Calculations on the (010) face of TiGeO4 (Cmmm) (9.8 Å film) with PBE yield a surface energy γ of 0.96 J/m².
Calculations on the (110) face of rock salt TaC (Fm-3m) (9.5 Å film) with revPBE (remark: doubtful: it includes the strain energy of another functional's geometry) yield a surface energy γ of 3.07 J/m². Experiment gives TaC (phase not stated) a mean surface energy of 1.29 J/m² (1373 K).
With PET-OMat-S+D3(BJ) (machine-learned potential), we obtain for the (11-20) surface of Cd3SSeTe (P3m1) (6.5 Å film) a surface energy γ of 0.43 J/m².
With PBE, we obtain for the (001) surface of W2MoSi4Ge2 (C2) (20.1 Å film) a surface energy γ of 1.44 J/m².